{"formula": "ZnScZr2", "sg": "P4mm", "xc": "MACE-MPA-0 (machine-learned potential)", "formation energy [eV per atom]": -0.2}